compound  symmetry  theory  volume [Å³/atom]
IrAl2  No. 225  rev-vdW-DF2  17